According to r²SCAN, Cd5MgTe6 (R3) (remark: without LO-TO splitting) has a maximum zone-center phonon frequency (no LO-TO splitting) of 241 cm^-1. According to HSE, BaMg5P4 (P-3m1) (+2.25% uniaxial strain along [1-100]) has a calculated smallest direct gap of 2.181 eV.